First-principles data

## monoclinic LiTlAgBr3 (P21/m)
HSE06 results
calculated band gap: 3.15 eV

## monoclinic C3H11AlOSi (C2/c)
r²SCAN+rVV10 results
energy of formation: -0.47 eV per atom

## MnFeCrO4 (P4122)
r²SCAN+U results
effective density of valence states at 300 K: 4e+20 per cm³
distance to the next valence band of its spin: 0.00 eV
distance to the valence top of the other spin: 0.91 eV

## monoclinic AuSbTe (C2/c)
r²SCAN+rVV10 shifted to the HSE06 gap results
calculated onset above band gap: 0.28 eV
onset of direct absorption at 10 per μm: 0.82 eV
direct absorption at 589 nm: 83 per μm
efficiency of an ideal solar cell 0.5 μm thick by direct absorption: 9.9 %

## triclinic C11H12ClNO4S (P-1)
r²SCAN+rVV10 shifted to the HSE06 gap results
refractive index at long wavelengths: 1.81
electronic permittivity: 3.28
refractive index at 589 nm: 1.88
birefringence at long wavelengths: 0.431
birefringence at 589 nm: 0.535
Abbe number: 15

## hexagonal Na2SeS (P-6m2)
r2SCAN results
mean Bader basin volume (Na): 9.7 Å³
mean Bader basin volume (Se): 39.6 Å³
mean Bader basin volume (S): 35.5 Å³

## trigonal TaNiP8 (P-31c)
r2SCAN results
calculated band gap: 0.00 eV

## trigonal KBiCdBr6 (P-31c)
r²SCAN+rVV10 results
volume: 34.9 Å³ per atom

## rhombohedral TaV3Te8 (R-3m)
r²SCAN+rVV10 results
electrons per atom (filled shells, Ta 5d): 3.9
band centre from the Fermi level (filled shells, Ta 5d): -2.97 eV
electrons per atom (filled shells, V 3d): 3.9
band centre from the Fermi level (filled shells, V 3d): -1.67 eV
electrons per atom (filled shells, Te 5s): 1.8
band centre from the Fermi level (filled shells, Te 5s): -11.18 eV

## WMnIr6 (P-6m2)
r2SCAN results
elastic constant (C11): 598 GPa
elastic constant (C12): 199 GPa
elastic constant (C13): 191 GPa
elastic constant (C33): 642 GPa
elastic constant (C44): 143 GPa

## HfNbMn2 (I4/mmm)
r2SCAN results
electrons per atom (filled shells, Hf 5d): 3.2
band centre from the Fermi level (filled shells, Hf 5d): -1.96 eV
electrons per atom (filled shells, Nb 4d): 4.6
band centre from the Fermi level (filled shells, Nb 4d): -1.78 eV
electrons per atom (filled shells, Mn 3d): 5.6
band centre from the Fermi level (filled shells, Mn 3d): -2.49 eV

## orthorhombic RbAg2CuSe2 (Pnnm)
HSE06 results
calculated band gap: 1.38 eV

## monoclinic Ba2Ag2NpS5 (C2/m)
r²SCAN+rVV10 results
energy of formation: -1.65 eV per atom

## tetragonal MgTa4Pt5 (P4/mmm)
r2SCAN results
plasma frequency: 5.20 eV
rms Fermi velocity: 6.62 ×10⁵ m/s
resistivity times mean free path: 12.8 ×10⁻¹⁶ Ω m²
lowest plasma frequency: 3.23 eV
highest plasma frequency: 5.94 eV
resistivity times mean free path along best axis: 9.95 ×10⁻¹⁶ Ω m²

## orthorhombic C2H6O2S (Cmcm)
r²SCAN+rVV10 results
electrons per atom (filled shells, C 2p): 3.4
band centre from the valence band top (filled shells, C 2p): -3.87 eV
electrons per atom (filled shells, H 1s): 0.6
band centre from the valence band top (filled shells, H 1s): -4.36 eV
electrons per atom (filled shells, O 2p): 4.8
band centre from the valence band top (filled shells, O 2p): -2.03 eV

## Pd5Sn2 (Ibam)
r2SCAN results
mean Bader charge (Pd): -0.32 e
mean Bader charge (Sn): 0.79 e

## TaRu2Be (Fm-3m)
r2SCAN results
plasma frequency: 5.19 eV
rms Fermi velocity: 4.19 ×10⁵ m/s
resistivity times mean free path: 8.16 ×10⁻¹⁶ Ω m²

## orthorhombic CaPdSb2 (Cmcm)
r²SCAN+rVV10 results
interband ε2 (0.5 eV): 61
interband ε2 (0.75 eV): 25
interband ε2 (1 eV): 16
interband ε2 (1.25 eV): 15
interband ε2 (1.5 eV): 12
interband ε2 (2 eV): 11

## rhombohedral AgCoSe2 (R-3m)
r2SCAN results
energy above hull: 16 meV/atom
cohesive energy: 3.41 eV/atom
density: 6.72 g/cm³

## Rb2Na2CmO4 (C2/m)
r²SCAN shifted to the HSE06 gap results
refractive index at long wavelengths: 1.87
electronic permittivity: 3.49
refractive index at 589 nm: 1.87
birefringence at long wavelengths: 0.245
birefringence at 589 nm: 0.257
onset of direct absorption at 1 per μm: 1.68 eV

## triclinic C18H32Cl2N12O4Zn (P-1)
r²SCAN+rVV10 results
field gradient Vzz (Zn): 1.03 ×10²¹ V/m²
field gradient's asymmetry (Zn): 0.36
quadrupole coupling size (Zn): 3.05 MHz
highest NQR line (Zn): 0.894 MHz
field gradient Vzz (Cl): 1.85 ×10²¹ V/m²
field gradient's asymmetry (Cl): 0.19

## KZn(HPO4)(H2PO4)·H2O (P-1)
r2SCAN results
gap slope with pressure: 49.3 meV/GPa
calculated gap slope with log volume: -1.32 eV
calculated least direct gap slope with log volume: -1.32 eV
hydrostatic bulk modulus: 26.9 GPa

## tetragonal Ca2ZrPd9 (P4/mmm)
r2SCAN results
nearest neighbours (Pd–Pd): 2.79 Å
nearest neighbours (Zr–Pd): 2.79 Å
nearest neighbours (Ca–Pd): 2.87 Å

## orthorhombic MgV2O5 (Cmcm)
r²SCAN+U results
mean Bader basin volume (Mg): 4.9 Å³
mean Bader basin volume (V): 8.0 Å³
mean Bader basin volume (O): 15.9 Å³